{"compound": "gas-phase dissociative ionization e⁻ + GaCl3(NMe3) → GaCl2(NMe3) + Cl⁺ + 2 e⁻", "method": "r2SCAN-D4//ωB97X-D3(BJ)", "remark": "not checked against measurements", "thermochemical threshold Eth(0 K) [eV]": 17.50}
{"compound": "free-standing (010) slab of antipolar orthorhombic (Pbca) HfO2 with 6 cation layers", "system": "Miller indices referred to a 10.0 × 5.2 × 5.0 Å cell, 5 H2O adsorbed per 50 Å² surface cell on each side", "method": "r2SCAN+rVV10", "remark": "not checked against measurements", "separation of cation layers 1 and 2 (layer 1 outermost, mean of the two faces) [Å]": 2.622, "separation of cation layers 2 and 3 (layer 1 outermost, mean of the two faces) [Å]": 2.609, "separation of cation layers 3 and 4 (layer 1 outermost, mean of the two faces) [Å]": 2.609}
{"compound": "low-density non-crystalline InGaZnO4 (mass density 5.24 g/cm³)", "system": "Zn atom (bonded to 4 O; 2.59 Å from the defect) at interstitial H (charge +1; as a hydroxyl; nearest metals In at 2.6 Å, Zn at 2.6 Å, Ga at 2.7 Å, In at 2.8 Å and Zn at 2.8 Å)", "method": "DFT-r2SCAN", "remark": "not checked against measurements; a learned potential made the glass; without the cell's charged background, about 0.2 eV higher per unit of positive charge; with the core hole its sign may differ", "initial-state Zn 1s core-level shift (CLS) from the mean Zn binding energy in the defect-free film [eV]": -0.04, "Zn 1s binding energy shift without final-state effects, relative to the same atom in the absence of the defect [eV]": -0.13}
{"compound": "Mg–P pair (neutral atoms, isolated)", "system": "lowest-lying state found, central collision (b = 0), energy in the centre-of-mass frame", "method": "scalar-relativistic MP2", "remark": "not checked against measurements; less sure, as one determinant describes the pair poorly", "turning-point distance for a collision energy of 1 eV [Å]": 1.976}
{"compound": "fluorosilicate glass (SiOF) with 7% F (modelled as Si36F8O68)", "system": "reaction Si-F + HCl → Si-Cl + HF of one molecule with one Si-F bond, at one 1.58 Å bond picked as typical, with the attacked Si bonded to F at 1.58, O at 1.60, O at 1.60 and O at 1.62 Å, and the leaving F to 1 Si, with the molecule beside it, before it reacts", "method": "r2SCAN+rVV10", "remark": "the glass is a bond-switching model", "distance between the attacked Si and the leaving F [Å]": 1.58, "distance of the molecule's chlorine atom from the attacked silicon atom [Å]": 5.16, "separation between the incoming molecule's Cl and the transferred H [Å]": 1.29, "separation between the departing fluorine and the hydrogen being transferred [Å]": 3.97}
{"compound": "polar orthorhombic (Pca21) Hf0.5Zr0.5O2 with Ba on 3.12% of the cation sites and compensating vacancies on 1.56% of the O sites", "system": "(001) film at +1% biaxial strain, one quasi-random Zr16Hf15BaO63 cell, single domain, axis 1 the long one and 3 along the polarization as counted from fluorite", "method": "DFT-r2SCAN", "remark": "not checked against measurements", "stiffness coefficient C44 [GPa]": 84, "stiffness coefficient C55 [GPa]": 71, "stiffness coefficient C66 [GPa]": 103}
{"compound": "adsorbed H2 on Al-terminated Al3Ta(110)", "method": "rev-vdW-DF2", "ΔE_ZPE upon adsorption [eV]": 0.03, "net atoms-in-molecules (AIM) charge of the adsorbate [e]": -0.02, "work-function difference between the surface with and without the adsorbate, one adsorbate per 1.4 nm² [eV]": -0.01, "upper end of the adsorbate's harmonic vibrational spectrum [cm⁻¹]": 4256}
{"compound": "monoclinic Al7BN8", "space_group": "Cm, monoclinic", "system": "C(Al), ordered-alloy cell, site 4b, N coordination number 4, mean interatomic distance to these N atoms 1.90 Å", "method": "DD-RSH-CAM", "remark": "this method missed its lab check", "q_max (stable charge states) [e]": 1, "lowest value of q among the stable charge states [e]": -1}